Within HSE06, NaBeSb (sodium beryllium antimonide) (P4/nmm, #129) (remark: doubtful: two programs disagree under PBEsol) is found to have an average electron effective mass of 0.32 mₑ.
Cl (I-43m, #217) was studied in r²SCAN+D3(BJ), where its average electron effective mass equals 1.04 mₑ.
Within r²SCAN+D3(BJ), BSe (R-3m) (at 4 GPa) is found to have an average electron effective mass of 0.32 mₑ.
C10H9N3 (P-1) (at 2 GPa) was studied in HSE06+D3 (remark: doubtful), where its average electron effective mass equals 5.76 mₑ.
InAl5N6 (indium aluminum nitride) (P3m1, #156) was studied in GLLB-SC, where its average electron effective mass equals 0.44 mₑ.
Within PBEsol, AlGa2N3 (aluminum gallium nitride) (Cmc21, #36) (uniaxial strain ∥ [001]: -4.5%) is found to have an average electron effective mass of 0.24 mₑ.
CdO7Si2Zr (C2, #5) (-4.5% [100] uniaxial strain, lateral dimensions fixed) was studied in HSE06, where its average electron effective mass equals 0.56 mₑ.
HfO5PbSi (C2/c, #15) (-1.5% equibiaxial strain in (100)) was studied in PBEsol (remark: doubtful), where its average electron effective mass equals 1.40 mₑ.